Computed values

*MoH2 → *MoH + *H over Mo(321) was studied in harmonic transition-state theory on r²SCAN+rVV10//rev-vdW-DF2 (remark: the same calculation in rev-vdW-DF2 missed its lab check on barriers), where its log10(k_f/s⁻¹) at 200 °C equals 11.1, its log10(k_f/s⁻¹) at 300 °C equals 11.5, its log10(k_f/s⁻¹) at 400 °C equals 11.8 and its log10(k_rev/s⁻¹) at 300 °C, per site at unit coverages equals 10.0.

the reaction CH2CHCHCH* → CH2CHCHC* + H* on Ru(10-11) was studied in harmonic transition-state theory on optB88-vdW//rev-vdW-DF2 (remark: the same calculation in rev-vdW-DF2 missed its lab check on barriers), where its log10(k_f/s⁻¹) at 200 °C equals 11.2, its log10(k_f/s⁻¹) at 300 °C equals 11.5, its log10(k_f/s⁻¹) at 400 °C equals 11.7 and its log10(k_rev/s⁻¹) at 300 °C, per site at unit coverages equals 5.8.